Computed values

compound  system  method  remark  energy of removal at the most favourable site found, using surface ligands where any are needed [eV]
clean p(2×2)-reconstructed Ge(100) surface with asymmetric (buckled) dimers after uptake of 7.8 Cl atoms/nm²  removal of one surface atom as GeCl2(g), A = 1.28 nm² per surface cell  HSE06//r2SCAN+rVV10  not checked against measurements; a rebuilt layer, which a real surface needn't reach; an upper bound  0.49